DFT results

Mn at the Σ3 (111)[1-10] symmetric tilt grain boundary (coherent twin) in fcc Cu, substituting for Cu, 1.51 solute atoms per nm² / LDA + Landauer transport (remark: the same calculation in r2SCAN missed its lab check on pure metals' clean boundaries; the solute hardly binds there; the solute's site lies off the boundary plane; what a magnetic solute adds depends strongly on the functional; may not be converged) / spin-up RA product 0.0917 fΩ m² / RA of the spin-down channel alone 0.391 fΩ m²
gas-phase reaction Sn(NMe2)4 → Sn(NMe2)3 + NMe2 / a collision-limit estimate on PBE0-D3(BJ) (remark: not checked against measurements) / maximum possible log10 k∞ at 200 °C, k∞ in s⁻¹ -2.7 / maximum possible log10 k∞ at 300 °C, k∞ in s⁻¹ 1.4 / maximum possible log10 k∞ at 400 °C, k∞ in s⁻¹ 4.2
extra F atom at the dangling bond of a C atom bound to three Si atoms near the interface of SiO2 on the (0001) and (000-1) faces of 4H-SiC, 0.9 Å into the 4H-SiC from interface 2, the C face, (000-1), of 4H-SiC against SiO2 / HSE06 (remark: one site in one model) / net spin polarization N↑ − N↓ in charge state 0 0.00 Bohr magnetons / nearest-neighbor distance of the F atom, to C, charge state 0 1.425 Å / IAO-based partial atomic charge on F at total charge 0 -0.30 e
gas-phase dissociation SiCl2(OMe) → SiCl(OMe) + Cl / r2SCAN-D4//ωB97X-D3(BJ) (remark: not checked against measurements) / bond strength (BDE, 0 K) 3.00 eV